{"compound": "otherwise Br-covered Si(001)-2×1", "system": "reaction GeH4(g) → GeH3* + H* (dissociative adsorption) at the two atoms of one dimer (bare Si and bare Si), 2.36 nm² cell", "method": "rev-vdW-DF2//r²SCAN+rVV10", "remark": "r2SCAN+rVV10 missed its lab check on barriers", "activation barrier (from the adsorbed state) [eV]": 0.27, "transition-state energy (relative to the separated reactants) [eV]": -0.30, "reverse barrier [eV]": 1.94}
{"compound": "methylated amorphous SiO2 (a model of SiOCH), with 2.8 Si-CH3 and 1.4 OH per nm², carrying the product of C-H* + RuO4 → C-(RuO4·H)*", "system": "reaction RuO2(OH)(μ-O)* + H2 → RuHO2(μ-O)* + H2O, slab cell with a surface area of 1.45 nm²", "method": "ωB97M-V//r²SCAN+rVV10", "remark": "not checked against measurements; one patch of a glass that a learned potential made; the slab may have a lower form", "activation barrier (from the adsorbed state) [eV]": 1.57, "transition-state energy (relative to the separated reactants) [eV]": 1.49, "reaction energy (from the separated reactants to the separated products) [eV]": -0.34}